Computed values

Mg-Ti-Pd compound MgTi2Pd3 (space group P4/mmm), lattice fixed to that of MgSc2Pd3 by PBEsol => calculated energy gap 0.00 eV
Ti-Cu-Ga compound TiCu3Ga4 (space group P4/mmm) by SevenNet-l3i5 (machine-learned potential) => G_VRH 19.23 GPa, E_Hill 54.54 GPa, elastic stiffness coefficient c11 132.7 GPa, elastic stiffness coefficient c12 103.3 GPa, elastic stiffness coefficient c13 95.35 GPa, elastic stiffness coefficient c33 142.2 GPa
In2AlBAs4 (space group Amm2), +2.25% biaxial strain in the (001) plane, other dimensions held by LDA => energy difference ΔE with respect to the unstrained lattice 10.65 meV/atom, half-trace of the in-plane stress tensor (compression negative) 3.317 GPa
I2K3N4Na (space group Cm) by PBEsol => average DOS within approximately ±0.2 eV of the Fermi level 0.615 states/eV per atom, G_VRH 6.53 GPa, E_Hill 16.84 GPa, VRH Poisson's ratio 0.290, longitudinal acoustic velocity (polycrystalline average) 2.792 km/s, polycrystalline transverse sound velocity 1.517 km/s
Ge2LaPdSi (space group I4mm), +2% biaxial strain in (100), no Poisson relaxation by r2SCAN (remark: doubtful) => energy difference ΔE with respect to the unstrained lattice 9.805 meV/atom
AuCl2CsIRb3 (space group Pm) by CAM-B3LYP => cell volume per atom 44.6 Å^3/atom
BrClV (space group P3m1) by HSE06+D3(BJ) (remark: not the ground state) => electron effective mass m* 0.84 m_e
zirconium ruthenium rhodium boride ZrRuRh2B (space group P4/mmm) by MACE-MPA-0 (machine-learned potential) => lowest optical-branch frequency at the BZ center (negative for an imaginary mode) 115.2 1/cm
CaKO4RbSn (space group P2/m), biaxially strained by -1.5% in the (001) plane by r2SCAN => cell volume per atom 15.0 Å^3/atom
TiFeIrIn (space group F-43m) by PBEsol => lowest optical-branch frequency at the BZ center (negative for an imaginary mode) 192.9 1/cm
SrCuAg (space group P-6m2) by PBEsol => lowest optical-branch frequency at the BZ center (negative for an imaginary mode) 94.35 1/cm, 300 K lattice-scattering resistivity in the basal plane 7.262 μΩ·cm, phonon-induced electrical resistivity in the c direction at 300 K 14.82 μΩ·cm, e-ph coupling constant 0.227, electron mean free path at 300 K 17.86 nm
ClFNa (space group I4/mmm) by BLYP => formation enthalpy -1.83 eV/atom
Ag-Cu-Al compound Ag3CuAl6 (space group P-3m1) by PBEsol => cell volume per atom 15.7 Å^3/atom
Co-Ni compound CoNi7 (space group Fm-3m) by PBEsol => magnetization M 0.75 μB per atom
iridium aluminum silicide IrAl6Si2 (space group P-62m) by PBEsol => bulk resistivity at room temperature 13.0 μΩ·cm
ScTiFe4 (space group F-43m) by PET-OMat-S (machine-learned potential) => cell volume per atom 13.6 Å^3/atom